- Mn$_{2}$Fe$_{4}$CoNi$_{5}$ (space group Pmm2), uniaxial [010] strain of -0.5%: MEAM (force field) energy relative to the unstrained structure 0.150 meV atom⁻¹, uniaxial stress (+ tensile, − compressive) -0.819 GPa